Computed values

Task: estimate the HSEsol result for the (001) facet of FeSi-type GaPd (t_film = 14.6 Å).
Answer: WF 4.50 eV

Q: What does HSE06 give for H substituting for O (site 1 of 4) in Ba2ZnO3 in C2/c (1 in 12) (remark: doubtful: it includes the strain energy of another functional's geometry)?
A: The substitution energy is 5.19 eV.